First-principles data

According to RPBE-D3//r2SCAN+rVV10, GaCl3 on the 2×1 reconstructed Si(100) surface terminated by one H per dimer atom (coverage 0.85 per nm², reacted: 1 of its Cl on 1 Si, its Ga on 1 Si, inserted into a surface bond, and in the surface 1 Si-Si bond opened) (remark: not checked against measurements; counts from the monomer, though the vapour can be largely dimers; other products may be lower) has a reactive adsorption energy from the gas (negative if exothermic) of -0.71 eV. According to ωB97M-V//r2SCAN+rVV10, amorphous SiO2 bearing 4.1 OH per nm², with adsorbed SO2 (coverage 0.69 per nm², reacted: 1 of its O on 1 Si, its S on 1 O, inserted into a surface bond, and in the surface 1 Si-O bond opened) (remark: the same calculation in r2SCAN+rVV10 missed its lab check; one small patch, and a learned potential made the glass; the surface is metastable, as it has a lower form; other products may be lower) has a reactive adsorption energy from the gas (negative if exothermic) of -0.83 eV.